First-principles data

## hafnium vanadium molybdenum oxide (HfV2MoO6) (space group No. 146)
HSE06 results
remark: doubtful
largest atomic spin magnetic moment: 2.308 μB

## 2H-niobium(IV) selenide, Ga atom occupying a Nb lattice site, site fraction 1/8
rVV10 results
energy of substitution: 2.22 eV

## titanium iridium silicide (Ti2IrSi2) (space group No. 127), Au atom occupying an Ir lattice site, site fraction 1/8
HISS results
DOS within ~0.4 eV of E_F: 0.247 states/eV per atom

## (001) NaSnF2Cl surface (space group No. 11), 7.7 Å thick film
HISS results
conduction band minimum below the vacuum level: 1.98 eV

## WPt3 intermetallic (space group No. 194), (0001) surface, 9.2 Å thick film
PBEsol results
E_vac − E_F: 5.45 eV

## Ti3Al (space group I4/mmm), Pb substituting for Al, 1 in 9
PET-OMat-S (machine-learned potential) results
energy of substitution: 0.88 eV

## (001) titanium monoarsenide surface (space group No. 198), 12.5 Å thick film
r²SCAN+SOC results
DOS within ~0.4 eV of E_F: 0.554 states/eV per atom

## Pd5Ag2Au2Sn3 intermetallic (space group No. 44)
PET-MAD-S 1.6 (machine-learned potential) results
Voigt–Reuss–Hill shear modulus: 23.76 GPa
modulus of elasticity (Hill average): 66.46 GPa
maximum zone-centre phonon frequency ω_max of the modelled cell: 174.1 cm^-1
Voigt-Reuss-Hill Poisson ratio ν_VRH: 0.399
longitudinal acoustic velocity (polycrystalline average): 3.435 km s⁻¹
transverse sound velocity v_t of the polycrystalline aggregate: 1.409 km s⁻¹

## yttrium vanadium germanide (YVGe) (space group No. 129), Zr atom occupying an Y lattice site, site fraction 1/8
r2SCAN results
DOS within ~0.4 eV of E_F: 0.552 states/eV per atom
spin polarization around the Fermi energy: 2.66 %
cell spin magnetic moment: 5.169 μB
largest atomic spin magnetic moment: 0.391 μB

## Sr3Ni intermetallic (space group No. 182)
r²SCAN+rVV10 results
mean atomic volume: 40.4 Å³/atom

## vanadium selenide (V9Se8) (space group No. 1), S atom occupying a Se lattice site (site 2 of 8), site fraction 1/16
r2SCAN results
DOS within ~0.4 eV of E_F: 0.603 states/eV per atom

## Cu2HfSe3 (space group P21/m)
mBEEF results
calculated band gap E_g: 0.60 eV

## Zn6S5Se (space group No. 5), neutral S vacancy defect (site 3 of 3), 36-atom cell, chemical potentials of the pure elements
PBEsol+D3 results
remark: doubtful: it includes the strain energy of another functional's geometry
defect formation energy: 4.40 eV

## vanadium iridium cobalt germanide (V2IrCoGe2) (space group No. 6), Pd atom occupying an Ir lattice site (site 3 of 4), site fraction 1/8
PET-OMat-S (machine-learned potential) results
energy of substitution: 0.65 eV

## Ca3Mg4La intermetallic (space group No. 123)
PBEsol results
DOS within ~0.4 eV of E_F: 0.943 states/eV per atom

## Li2SnS2Se (space group No. 36)
TM results
electron effective mass m*: 0.44 m_0